HoAl3 (space group #221)
functional: r2SCAN
formation energy: -0.5 eV/atom

Rh6ZnIn5 (space group #65)
functional: r2SCAN
magnetic moment: 0.0 μB/atom